DFT results

crystal	system	theory	remark	E_surf (mean of both faces) [J/m²]	excess energy over the monoclinic bulk crystal (space group P21/c) [meV per cation]	E_rel of the parent crystal (reference: bulk monoclinic P21/c) [meV per cation]	absolute value of the vacuum-level discontinuity across the film [eV]
a free-standing (110) film of 8 cation layers cut from polar orthorhombic (Pca21) HfO2	polar axis c, 2×1 cell, bare	PBEsol on r²SCAN+rVV10 geometries	not checked against measurements	1.68	538.7	60.0	0.01